RPBE//rev-vdW-DF2 predicts that an adsorbed Cl atom on the Si-terminated NiSi<sub>2</sub>(111) surface precovered with 7.8 CO/nm² (supercell area of 1.15 nm²) (remark: the same calculation in rev-vdW-DF2 missed its lab check on clean surfaces; the layer rearranges into a lower form than its reference; an adsorbed state may be short-lived; the layer has a lower arrangement that the search missed; the layer is metastable) has an adsorption energy (negative if bound) of -2.96 eV.

r2SCAN meta-GGA gives substitutional beryllium on an zirconium site in a-Ru<sub>50</sub>Zr<sub>50</sub> (mean of the per-site values) (remark: a learned potential made the glass) a magnetic moment of Be of 0 μB and a distance from Be to its nearest atom of 2.37 Å.

HSE06 hybrid DFT gives La on Hf's site next to Zr on Hf's site in HfO2 (Pca21) (charge 0, spin 1/2, about C1 symmetry, nucleus: Zr with 7 O at 1.98 to 2.31 Å, part of the defect, 3.69 Å from the atom with the most spin) (remark: a lower, rearranged state exists; the electron may be partly the host's own) a quadrupole coupling eQVzz/h of ⁹¹Zr of 30.1 MHz, a field-gradient asymmetry η of 0.56 and a net spin on the atom (in its Voronoi cell) of 0.000 electrons.

r2SCAN meta-GGA predicts that In grain-boundary diffusion in fcc Rh along the Σ5 (310)[001] symmetric tilt boundary (remark: this method missed its lab check; may depend on the cell's width) has a migration barrier of the In interstitial or interstitialcy (along [001]) of 1.05 eV and a migration barrier of the In interstitial or interstitialcy (along [1-30]) of 1.27 eV.

ωB97M-V with measured sublimation enthalpies gives the reaction Co(acac)2(g) + 16 N2O(g) → Co(s) + 10 CO2(g) + 7 H2(g) + 16 N2(g) (acac: acetylacetonate) (remark: this method missed its lab check) a reaction enthalpy at 298 K of -46.75 eV.

LAK on r2SCAN geometries predicts that an O atom (bonded to 3 Ga at 1.83 to 1.92 Å) (the lower in coupling of 2 such) in a-Ga<sub>2</sub>O<sub>3</sub> (defect-free, melt-quenched sample 5) (remark: such values missed their lab check; a learned potential made the glass) has a quadrupole coupling C_Q of ¹⁷O of 5.85 MHz.

transition-state theory on PBEsol with r2SCAN+rVV10's prefactor gives a copper adatom on osmium (0001) (remark: the same calculation in r2SCAN+rVV10 missed its lab check on barriers) a rate per path of hopping in the easiest direction (25 °C) of 3.6e+09 s⁻¹, a rate per path of hopping in the easiest direction (100 °C) of 1.3e+10 s⁻¹ and a rate per path of hopping in the easiest direction (250 °C) of 5.8e+10 s⁻¹.

binary-encounter-Bethe (BEB) theory on G0W0 levels//ωB97X-D3(BJ) gives gaseous Ni(OH)(acac) (name: (acetylacetonato)(hydroxo)nickel) (remark: not checked against measurements) a total electron-impact ionization cross section at 70 eV of 20.0 Å², a total electron-impact ionization cross section at 100 eV of 20.4 Å², a total electron-impact ionization cross section at 200 eV of 17.5 Å², a total electron-impact ionization cross section at 500 eV of 11.1 Å² and a total electron-impact ionization cross section at 1000 eV of 6.99 Å².

RPBE//r2SCAN+rVV10 predicts that the reaction AlI3* → Al vacancy + AlI3(g) at a top Al atom (originally bonded to 5 F) on α-AlF3(11-20) (1.39 nm² cell) (remark: not checked against measurements; a state may be metastable) has a desorption energy of the etch product of -0.15 eV.

DFT (PBEsol) predicts that the band of the symmetric C-H stretch of CH3 bonded to N (2 modes per cell) at the reacting site after the step SiMe3(NMe2) → SiMe3* + NMe2* on clean Ag(111) (1.2 nm² surface cell) (remark: not checked against measurements; the product may have lower forms) has an infrared intensity (per cell, field normal to the surface) of 17 km/mol.

PBEsol ΔSCF on r2SCAN+rVV10 geometries predicts that a surface O atom (bonded to H and Al, and to Zr of the adsorbate; 0.2 Å above the adsorbate-free surface's top heavy atom) beside reacted Zr(NMe2)4 (turned into C8H25N4Zr (with H from the slab, on O)) on amorphous Al2O3 with 7.2 OH per nm² (coverage 0.45 per nm²) (remark: its lab check passed, but had no case like this; one small patch, and a learned potential made the glass; the surface is metastable, as it has a lower form; other products may be lower) has a core-level O 1s binding energy (from the vacuum level of the adsorbate-free surface, calibrated to one measured line) of 537.05 eV and a core-level O 1s binding-energy shift (relative to the substrate's own line) of 1.00 eV.

rev-vdW-DF2 gives subsurface C_i in ScSi(010) (Sc termination) (c < a < b, 1.7 C nm⁻², lowest-energy position down to 2.15 Å below the surface) (remark: this method missed its lab check on pure metals; a host atom moved far off its site) an absorption energy (C taken from gaseous CH4 minus 2 H2, negative if exothermic) of 1.85 eV and an energy relative to C on the surface of -0.59 eV.

r2SCAN+rVV10 gives the etch step F2(g) → F (on a further Si) + F (on the site's own Ge), with the surface's Si-Ge and Ge-Si parted, and Si-Ge formed (the first reaction of F2 near the Ge-Ge back bond of (*Ge)(*Si)(*SiH)GeH) on hydrogen-passivated Si<sub>0.5</sub>Ge<sub>0.5</sub>(100)-2×1 surface with a single H bonded to every dimer atom (at a site with one Ge that starts bonded to H at 1.54, Si at 2.40, Si at 2.46 and Ge at 2.44 Å, 1.22 nm² cell) (remark: this method missed its lab check on barriers; another bond may react more easily; no saddle was found; one random arrangement of the alloy) an activation barrier (from the start of the path) of 0.00 eV.

r2SCAN with semicore states gives an O atom (bonded to 1 In, 1 Ga and 1 Zn at 1.82 to 2.05 Å) in amorphous In-Ga-Zn-O (In:Ga:Zn = 2:3:1) (defect-free, melt-quenched sample 4) (remark: such values missed their lab check; a learned potential made the glass) a quadrupole coupling C_Q of ¹⁷O of -5.45 MHz.

PBEsol ΔSCF on r2SCAN+rVV10 geometries predicts that a Br atom (bonded to Hf; one of 4 alike) of intact adsorbed HfBr4 on β-Si<sub>3</sub>N<sub>4</sub>(0001) carrying 6.0 F nm⁻² and 6.0 NH nm⁻² (coverage 0.67 × 10¹⁴ cm⁻²) (remark: not checked against measurements) has a core-level Br 3d5/2 binding-energy shift (relative to Br bonded to Hf in gaseous HfBr4) of -1.32 eV.

LAK on r2SCAN geometries predicts that an O atom (bonded to 4 In; 3.43 Å from the defect) at interstitial H (charge -1; as a hydroxyl; nearest metals Zn at 2.2 Å, In at 2.3 Å, In at 2.6 Å, In at 2.8 Å and In at 3.4 Å) in amorphous In-Zn oxide (In:Zn = 5:1) (remark: such values missed their lab check; a learned potential made the glass; it may ionize in a larger cell; metals trap two of the electrons, and in HSE06 such forms are almost never as stable as charge +1; the sign means little, as η is near 1) has a quadrupole coupling C_Q of ¹⁷O of 1.39 MHz.